Formula & Symmetry & Theory & Remark & ΔE_mix vs. P63/mmc Ag and P63/mmc In [meV atom⁻¹] \\
\hline
orthorhombic Ag₅In₃ & Amm2, orthorhombic & vdW-DF2 & doubtful: it includes the strain energy of another functional's geometry & 60.54 \\